DFT results

r2SCAN predicts that Ga on Si's site next to P on C's site in 4H-SiC (space group P63mc) (4H polytype, charge 0, on the C site with 4 Si at 1.89 Å and the Si site with 4 C at 1.89 to 1.90 Å) has a C Bader charge averaged over 2 atoms located 4.1 Å from the center of the defect of -2.77 e and a Bader charge on a single C atom at 5.3 Å from the defect centre of -2.79 e.

r2SCAN+rVV10 predicts that the reaction Sc(CH3COO)2* + F* → Sc vacancy + ScF(CH3COO)2(g) at a top Sc atom (originally bonded to 5 F) on ScF3(100) at its fivefold site (1.62 nm² cell) (remark: not checked against measurements; a state may be metastable; includes a rearrangement of the surface; the vacancy's form may be peculiar to r2SCAN+rVV10) has an E_des of the etch product of 5.85 eV.

r2SCAN on r2SCAN+rVV10 geometries gives a C atom (bonded to 2 H and 2 C; one of 2 alike) of intact adsorbed (benzene)(1,3-cyclohexadiene)ruthenium on adsorbate-free W (110) facet (coverage 0.88 per nm²) (remark: partly dissociated, with a bond stretched by over 18%) a Bader atomic charge q(C) in the electronic ground state of 0.04 e, a Q_Bader of C (final state, incl. core-hole charge) of -1.04 e, a screening electrons gained by the adsorbate with the core hole (Bader count, which overstates charge transfer) of 0.78 and a max–min spread in initial-state C 1s chemical shifts among like atoms of 0.32 eV.

r2SCAN+rVV10 predicts that InMe3 adsorbed on AlN(0001), with OH on three in four of the top Al atoms and H2O on the rest (coverage 1.00 per nm², intact) (remark: the slab has an unscreened polarization field; the surface is metastable, as it has a lower form; a bond of the surface opens) has a Bader net charge on the adsorbed molecule or its fragments of -0.03 e and an adsorbate-induced shift of the vacuum level of 0.54 eV.

LC-ωPBE-D3(BJ)/SMD//B3LYP-D4 gives the aqueous cleavage of the Si-Ge bond of SiH-Ge at a corner of a ten-atom cage cut from silicon and capped with H, as on a (111) face, with Si elsewhere (a cluster model of SiGe) by HF (3 further explicit waters, etchant at 1 mol/L, associative path) (remark: this method missed its lab check; the change with temperature is unreliable; rough, as its top isn't a saddle; ωB97M-V's barriers for Ge and SiGe are far above those from measured etch rates) a decadic logarithm of the Eyring–Polanyi rate per bond in s⁻¹ at 80 °C with etchant at 1 mol dm⁻³ of -9.0.

r2SCAN predicts that a regular Si-O bond adjacent to the SiO₂/Si(001) interface (0.7 Å into the amorphous SiO2 from interface 1, total charge 0, reaction: among the atoms of Si-O + HCl, a step that breaks Cl-H and forms Si-Cl and O-H) (remark: one path at one site in one model; a more direct path may be much lower; only H's modes are counted; not checked against measurements) has a vibrational zero-point term in the forward activation barrier for ¹H of 0.064 eV, a ΔE_ZPE‡ (forward, D) of 0.045 eV, a ZPE correction to the reverse activation energy (H) of -0.022 eV, a ZPE(transition state) − ZPE(final state) for deuterium of -0.016 eV, a ZPE correction to ΔE_rxn with ordinary hydrogen (protium) of 0.086 eV and a zero-point energy contribution to ΔE of reaction, with deuterium of 0.061 eV.

HSE06 predicts that substitutional aluminum (Al_Hf) near the interface in an amorphous HfO₂-on-Al₂O₃ stack, both layers amorphous (1.1 Å into the amorphous HfO2 from interface 2, at a site bonded to 6 O) (remark: one site in one model; includes a wider rearrangement of the stack; involves a charge at which the stack's own anions bond to each other; not converged with the cell's size; this method missed its lab check) has an E_t − E_v (+1/-1), a-HfO₂ of 1.12 eV, a thermodynamic transition level (+1/-1), energy below the conduction band minimum of amorphous HfO₂ of 4.43 eV, an E_t − E_v (+1/-1), a-Al₂O₃ of 0.88 eV and a thermodynamic transition level (+1/-1), energy below the conduction band minimum of amorphous Al₂O₃ of 4.56 eV.

optB88-vdW//rev-vdW-DF2 predicts that Al(CH3)3 adsorbed on Rh(211) precovered with 5.6 Cl per nm² (1.07 nm² cell) (remark: the same calculation in rev-vdW-DF2 missed its lab check on clean surfaces; a bond is so stretched that an adsorbate may be little more than its pieces; an adsorbed state may be short-lived; it may split as it lands) has an E_ad (negative = bound) of -1.64 eV and an adsorption energy difference from the bare surface (positive if weaker) of 0.60 eV.